DFT results

[HSE06] 3R-molybdenum(IV) sulfide, substitutional Ba impurity at the Mo site (Ba_Mo) (remark: this charge state isn't settled): shortest Ba–S separation, defect charge -3 = 2.73 Å, Δr(Ba) from the lattice site, q = -3 = 0.47 Å